* Rh₂Co₃ (Fmmm, orthorhombic), pressure: 10 GPa: GGA-PBEsol theoretical bandgap energy 0.00 eV
* Sc₄PdNi₃ (R3̄m, rhombohedral): MACE-MPA-0 (machine-learned potential) Hill-averaged shear modulus G_H 42.10 GPa, Young's modulus (Voigt–Reuss–Hill average) 111.6 GPa, C11 160.5 GPa, C12 78.12 GPa, C13 80.88 GPa, C33 160.1 GPa